Computed values

- beta-Si3N4 (P63/m), interstitial H next to interstitial O, charge 0, spin 1/2, about C1 symmetry, nucleus: N with 3 Si at 1.75 to 1.77 Å, 2.16 Å from the atom with the most spin: PBEsol on HSE06 geometries (remark: this charge is never the stable one) isotropic hyperfine parameter A_iso of ¹⁴N 13.5 MHz, dipolar hyperfine coupling T of ¹⁴N (A∥ = A_iso + 2T) 17.2 MHz, ¹⁴N nuclear quadrupole coupling constant -0.42 MHz, net unpaired spin inside the atomic Voronoi polyhedron 0.320 electrons
- 2H-aluminum nitride, vacant N site, charge -2, spin 1/2, about Cs symmetry, nucleus: N with 4 Al at 1.87 to 2.02 Å, 2.02 Å from the atom with the most spin, mean of 2 alike: DD-PBE0 on HSE06 geometries isotropic hyperfine parameter A_iso of ¹⁴N 13.5 MHz, dipolar hyperfine coupling T of ¹⁴N (A∥ = A_iso + 2T) 1.14 MHz, net unpaired spin inside the atomic Voronoi polyhedron 0.027 electrons
- wurtzite GaN (P63mc), Ga on N's site, charge +2, spin 1, about C3v symmetry, nucleus: N with 4 Ga at 1.92 to 1.96 Å, 3.3 Å from the atom with the most spin, mean of 3 alike: HSE06 isotropic hyperfine parameter A_iso of ¹⁴N 3.49 MHz, dipolar hyperfine coupling T of ¹⁴N (A∥ = A_iso + 2T) 1.04 MHz, ¹⁴N nuclear quadrupole coupling constant -0.47 MHz, η 0.73, net unpaired spin inside the atomic Voronoi polyhedron 0.036 electrons, s-orbital spin population in the atom's PAW sphere 0.003 electrons
- sinoite (disilicon dinitride oxide), vacant N site next to a vacant Si site, charge 0, spin 1/2, about C1 symmetry, nucleus: N with 2 Si at 1.71 to 1.72 Å, with the most spin: PBEsol on HSE06 geometries isotropic hyperfine parameter A_iso of ¹⁴N 18.7 MHz, dipolar hyperfine coupling T of ¹⁴N (A∥ = A_iso + 2T) 34.4 MHz, ¹⁴N nuclear quadrupole coupling constant 4.66 MHz, net unpaired spin inside the atomic Voronoi polyhedron 0.754 electrons